First-principles data

CrO5As [P4/n, No. 85]; r2SCAN+U; E_f -1.53 eV/atom